We ran GGA-PBEsol on W3CrC2N2 (Fmm2) ((001) biaxial strain, ε = -1.2%) and found that its largest N–ligand distance in the first coordination shell is 2.193 Å and its perpendicular strain ε⊥ along the (001) normal is 0.704 %.

When NbTa5N6 (Cm) (-1% [010] uniaxial strain) is calculated with GGA-PBE, the largest N–ligand distance in the first coordination shell is 2.181 Å and the mean ε_trans is 0.232 %.